Formula & Space group & Functional & Density of states within about 0.2 eV of the Fermi energy [states/eV per atom] & Single-crystal elastic constant C11 [GPa] & Single-crystal elastic constant C12 [GPa] & Single-crystal elastic constant C13 [GPa] & Single-crystal elastic constant C33 [GPa] & Single-crystal elastic constant C44 [GPa] \\
\hline
hexagonal Mn5Pd & P-62m, #189 & HSE06 & 0.888 & 247.6 & 382.0 & 222.9 & 526.7 & 96.01 \\